Simulation summary

At the LDA+U level, a free-standing 2D crystal of CuAsO₂ in P-1 (1-layer slab) shows an electron affinity of 3.1 eV.
At the hybrid DFT (HSE06) level, the (010) face of ordered Ga₀.₅Al₀.₅P₀.₅Sb₀.₅ in Cm (thickness t = 4.1 Å) shows an ionization energy of 5.8 eV.
At the DFT (r2SCAN) level, the point defect Va_Rh[0] in CaMg₂Rh in Pnma (32-atom simulation cell) shows a mean outward shift of the defect site's first shell of neighbours of 0.071 Å and a largest shift of a host atom of 0.095 Å.
According to TASK, Ir2AgZn9 in P4/mmm has a density of states within about 0.4 eV of the Fermi level of 0.259 states/eV per atom.
At the DFT-PBEsol level, the (10-10) face of Co₂AlSi₂ in P-3m1 (thickness t = 13.5 Å) shows a surface energy of 2.6 J/m2.
According to PET-OMat-S (machine-learned potential), CoCu₈ in I4/mmm has a volume of 12 Å³/atom.
At the WC level, BaAu₂GaAl in I-4m2 shows a density of states within about 0.2 eV of the Fermi level of 0.548 states/eV per atom.
At the DFT (r2SCAN) level, the point defect Va_Sb[0] (4-fold site) in Nb₄Co₅Sb₅ in I-4 (28-atom simulation cell) shows a net spin moment of the cell of 1 μB and a largest spin moment on one atom of 0.256 μB.
According to DFT (r2SCAN), the (110) face of ScMnRh₂ in Fm-3m (thickness t = 8.7 Å) has a density of states within about 0.2 eV of the Fermi level of 0.513 states/eV per atom, a spin polarisation near the Fermi level of -16.03 % and a largest spin moment on one atom of 4.270 μB.
According to DFT (LDA), the point defect Ga_Al in Nb₅Al in C2/m (1 out of 4) (remark: doubtful: it includes the strain energy of another functional's geometry) has a substitution energy of -0.2 eV.
At the HSE12 level, the (100) face of Pd₃Au₃Cu₂ in Immm (thickness t = 3.9 Å) shows a computed band gap of 0.0 eV.
At the DFT-PBEsol level, the (010) surface of Pd2B in Pnnm (5.1 Å film) shows a work function of 4.8 eV.
According to DFT (r2SCAN), the point defect Se_S (next to 4 Cd) in ordered Cd₀.₈Zn₀.₂S₀.₈Te₀.₂ in I-4m2 (1 out of 12) has a lattice constant a of 4.194 Å, a lattice constant c of 29.64 Å, a mean distance from the doped site to its 4 nearest neighbours of 2.648 Å and a change in volume per atom of 0.859 %.
According to optB88-vdW, the point defect Va_Sn[0] (next to 2 S and 4 Se) in Sn₃PtS₄Se₄ in Pm (24-atom supercell, referenced to the pure elements) (remark: doubtful: it includes the strain energy of another functional's geometry) has a formation energy of 3.5 eV.
According to BEEF-vdW, the (110) surface of TiNb2Cu in P4mm (6.9 Å film) has a computed band gap of 0.0 eV.
According to r2SCAN-L, Ba₂YSnO₆ in Fm-3m has a density of states within about 0.4 eV of the Fermi level of 0.782 states/eV per atom.
According to r2SCAN-L, Sn substituting for As (next to 4 In) in In6GaP4As3 in Cm (1 in 9) (remark: doubtful: it includes the strain energy of another functional's geometry) has a substitution energy of 1.7 eV.
At the hybrid DFT (HSE06) level, ScGeTaO₆ in P4₂nm shows a computed band gap of 4.1 eV.
According to DFT-PBEsol, a thin (101)-oriented layer of LaOBr (thickness ~14 Å, Bi replacing the outermost La atoms) has an ionization energy of 5.5 eV.
According to DFT (r2SCAN), the (100) face of SrInAlTe₄ in P4/nbm (thickness t = 8.2 Å) has an ionization energy of 5.9 eV.
According to DFT (LDA), the point defect Liᵢ[0] in Ga₄NAs₃ in Amm2 (32-atom supercell, referenced to the pure elements) (remark: doubtful: it includes the strain energy of another functional's geometry) has a formation energy of -1.3 eV.
At the DFT (r2SCAN) level, the (100) face of ordered Cd₀.₆Zn₀.₄Se₀.₂Te₀.₈ in I-4m2 (thickness t = 6.6 Å) shows an electron affinity of 3.9 eV.
At the optB88-vdW level, the point defect Va_Ta[0] in TaTi₅C₄Si₂ in P-3m1 (48-atom supercell, referenced to the pure elements) (remark: doubtful: it includes the strain energy of another functional's geometry) shows a formation energy of 5.6 eV.
At the DFT (r2SCAN) level, SnGeSb₃O₁₀ in C2 (remark: doubtful: the cell and its end members may not have kept one structure) shows an energy of mixing from Sn2Sb3O10 and Ge2Sb3O10 in the C2/m structure of -1.076 meV/atom.